Computed values

Task: estimate the HSE06 result for a V_Ba (q = 0) center (14-fold site) in Ba5Ge2Bi [I4/mcm] (32 atoms per supercell).
Answer: electronic DOS in a window of about ±0.4 eV centered on the Fermi energy 0.338 states/eV per atom

Task: estimate the vdW-DF-cx result for ZrNbO4F [P222_1].
Answer: calculated largest energy gap near the Fermi level 3.095 eV and calculated energy of the lowest unoccupied state relative to the highest occupied state 3.095 eV